Computed values

With RPBE, we obtain for Ag diffusion within the Σ5 symmetric tilt grain boundary with (210) boundary plane and [001] tilt axis in fcc Ir (remark: the same calculation in r2SCAN missed its lab check) a segregation energy referenced to the solute's lowest-energy site in bulk Ir (negative values favor segregation) of -1.02 eV.

Calculations on B hopping along the Ir/TiN coincidence interface (Ir(111) ∥ TiN(111), Ti-terminated) (matched at 16:13 surface cells, rotated by 13.9°, TiN strained by 0.8% and 0.8%) with RPBE (remark: the same calculation in r2SCAN missed its lab check; an idealized interface) yield a segregation energy referenced to the solute's lowest-energy site in bulk Ir (negative values favor segregation) of -0.76 eV.